Calculations on monoclinic Hf3TiS8 in No. 10 with PET-OMat-S+D3(BJ) (machine-learned potential) yield an E_form of -1.62 eV per atom.
With SevenNet-l3i5 (machine-learned potential), we obtain for Mg4SO3 in Pm-3m an E_form of -2.10 eV per atom.